Task: estimate the HSE06 (partly with r2SCAN force constants) + T-matrix and Boltzmann transport result for Fe on C's site in 3C-SiC (space group F-43m) (charge +2, 2 unpaired electrons, Fe relaxed off the site, like an interstitial beside a vacancy, no free-carrier scattering, 1e20 defects/cm³) (remark: the same calculation in r2SCAN missed its lab check on dopants that give free carriers; leaves out scattering by the defect's spin or reorientation; may not be converged in the phonon mesh; from a small supercell, whose images affect the defect strongly).
Answer: LTC at room temperature with the defect modelled solely by its mass difference ΔM 286 W/(m K)